When La5Ir2 (#15) is calculated with GGA-PBEsol, the V/N is 28.9 Å3/atom.